Calculated properties

Ti<sub>3</sub>InN<sub>2</sub> in No. 194 | r²SCAN | density 6.256 g/cm³ | mean distance to the nearest neighbour 2.230 Å | lattice constant a 3.052 Å | lattice constant c 18.85 Å | mean distance from the In site to its 12 nearest neighbours 3.015 Å